At the r2SCAN level, B4 MgSe shows an effective mass of electrons of 0.22 m0.